First-principles data

crystal	case	functional	remark	electron affinity (from the bulk band edge, face with the higher vacuum level) [eV]	electron affinity (from the bulk band edge, face with the lower vacuum level) [eV]
vacuum-separated HfO2 (110) slab containing 5 cation layers and constructed from the monoclinic structure (space group P21/c)	without adsorbed species	r2SCAN+rVV10	not checked against measurements; the k-mesh can miss a band edge	1.70	1.66